Calculated properties

formula  symmetry  system  functional  remark  result
InGa3Sb2As2  Amm2, #38  -  r²SCAN  doubtful: it includes the strain energy of another functional's geometry  formation energy -0.28 eV/atom
AgAlOSe  Pmm2, #25  -  PBE+D3(BJ)  -  calculated electronic band gap 0.00 eV
In4TeSeS2  -  sheet, +1% uniaxial strain in its plane, at right angles to a shortest lattice vector  r²SCAN  -  directional harmonic mean hole mass ⟨1/mh*⟩⁻¹ 0.288 m₀; total energy per atom referenced to zero strain 0.553 meV atom⁻¹; uniaxial stress (tension positive) 0.526 N/m
ZrTiO4  I-4m2  +1.2% uniaxial strain along [110]  GGA-PBEsol  -  mean atomic volume 12.7 Å³ per atom
B2 RuGa  Pm-3m, #221  -  r²SCAN  -  electronic density of states near the Fermi level (within about 0.2 eV) 0.856 states/eV per atom; average electron speed at the Fermi level 4.962 10⁵ m/s; G_VRH 102.7 GPa; Hill Young's modulus EH 267.8 GPa; elastic stiffness coefficient c11 332.1 GPa; elastic stiffness coefficient c12 175.0 GPa
HfTa2NbN4  Cmmm  at 3 GPa  PET-MAD-S 1.6 (machine-learned potential)  -  mean atomic volume 10.8 Å³ per atom
CdSiAs2  Aem2, #39  -  PET-OMAD-S (machine-learned potential)  -  wavenumber of the lowest-lying optical phonon at the Brillouin zone centre (negative if imaginary) 32.07 cm⁻¹
Ge2Si3C3Sn2  R3m  -2% biaxial strain in the (0001) plane  LDA  -  total energy per atom referenced to zero strain 9.993 meV atom⁻¹; avg. in-plane stress (+ = tension) -5.197 GPa
BiSbSe3  -  2D sheet, biaxial in-plane strain ε = -1.2%  GGA-PBE  doubtful  directional harmonic mean hole mass ⟨1/mh*⟩⁻¹ 1.179 m₀
BAlAsSb  P3m1  -  SCAN  -  effective mass of electrons 0.25 m₀
Ba2CaWS6  I4/m, #87  +3% (100) biaxial strain, out-of-plane dimension fixed  vdW-DF2  -  total energy per atom referenced to zero strain 17.51 meV atom⁻¹; avg. in-plane stress (+ = tension) 3.204 GPa
Hg3Zn5S8  P3m1, #156  ε_biax = +3% in the (0001) plane  MACE-MPA-0 (machine-learned potential)  -  mean atomic volume 23.5 Å³ per atom
Na2CoSnO4  C2/m, #12  ε_biax = -1% in the (001) plane  GGA-PBE  -  maximum local spin moment 2.483 μB; total energy per atom referenced to zero strain 1.502 meV atom⁻¹; avg. in-plane stress (+ = tension) -2.068 GPa
K2Na2OCl2  I4/mmm, #139  -  r²SCAN  -  calculated smallest direct gap 1.558 eV
SnGeSi4  Imm2, #44  -  PET-OMat-S (machine-learned potential)  -  wavenumber of the lowest-lying optical phonon at the Brillouin zone centre (negative if imaginary) 76.94 cm⁻¹
Ni2ReSn  Fm-3m, #225  -  SevenNet-l3i5 (machine-learned potential)  doubtful: the cell is unstable against strain in DFT  elastic stiffness coefficient c11 211.8 GPa; elastic stiffness coefficient c12 214.9 GPa; elastic stiffness coefficient c44 69.67 GPa